Computed values

formula	symmetry	case	functional	result
TaTiN2	Pmma, No. 51	-	HSE06	D(E) averaged from about 0.2 eV below to about 0.2 eV above EF 0.333 states/eV per atom
PtTiTe3S	P3m1	on the lattice of PtPdTe3S	LDA	D(E) averaged from about 0.2 eV below to about 0.2 eV above EF 0.775 states/eV per atom; spin polarization near the Fermi level 47.43 %; maximum local spin moment 0.301 μB